Crystal & Symmetry & Functional & Bulk modulus [GPa] \\
\hline
GaIn$_{3}$O & Pm$\bar{3}$m & MACE-MPA-0 (machine-learned potential) & 33 \\
Cu3Co2PtNi2 & Fmmm & PET-OMat-S (machine-learned potential) & 173 \\